Q: What does LDA give for Cs3K2Cl5 [P4/mmm, no. 123] (remark: doubtful)?
A: The mh* (harmonic average over directions) is 1.481 m_e.